- simulation model 2 of a non-crystalline SiO2 layer over non-crystalline InGaZnO4, model's 12 Zn atoms bonded to four O in the amorphous InGaZnO4 in a stack: PBEsol on HSE06 geometries (remark: atoms' shifts narrowly missed their lab check; one small model of the interface) ⟨ΔEB⟩ of Zn 2p (initial state, zero at the mean line inside the amorphous InGaZnO4) 0.25 eV, minimum Zn 2p binding-energy shift in the initial-state approximation, referenced to the mean line inside the amorphous InGaZnO4 layer -0.07 eV, Zn 2p ΔBE_max (initial state, vs. a-InGaZnO4 interior mean) 0.53 eV
- amorphous HfO2 on amorphous In3GaZn2O8, model's 16 Zn atoms bonded to four O in the amorphous In3GaZn2O8 in a stack: PBEsol on HSE06 geometries (remark: atoms' shifts narrowly missed their lab check; one small model of the interface) ⟨ΔEB⟩ of Zn 2p (initial state, zero at the mean line inside the amorphous In3GaZn2O8) 0.10 eV, minimum Zn 2p binding-energy shift in the initial-state approximation, referenced to the mean line inside the amorphous In3GaZn2O8 layer -0.33 eV, Zn 2p ΔBE_max (initial state, vs. a-In3GaZn2O8 interior mean) 0.56 eV
- non-crystalline Al2O3 layer over a non-crystalline InGa3Zn2O8 underlayer, model's 2 Zn atoms bonded to three O in the amorphous InGa3Zn2O8 in a stack: PBEsol on HSE06 geometries (remark: atoms' shifts narrowly missed their lab check; one small model of the interface) ⟨ΔEB⟩ of Zn 2p (initial state, zero at the mean line inside the amorphous InGa3Zn2O8) 0.41 eV, minimum Zn 2p binding-energy shift in the initial-state approximation, referenced to the mean line inside the amorphous InGa3Zn2O8 layer 0.20 eV, Zn 2p ΔBE_max (initial state, vs. a-InGa3Zn2O8 interior mean) 0.63 eV